DFT results

BaAuZnGa<sub>2</sub> intermetallic (No. 119) | DFT (r2SCAN) | absorption of a small sphere in water (400 to 700 nm): 21 μm²/μm³ | absorption of a small sphere in water (700 to 1350 nm): 6.2 μm²/μm³
strontium copper antimonide SrCu<sub>3</sub>Sb<sub>2</sub> (No. 12) | DFT (r2SCAN) | absorption of a small sphere in water (400 to 700 nm): 13 μm²/μm³ | absorption of a small sphere in water (700 to 1350 nm): 6.9 μm²/μm³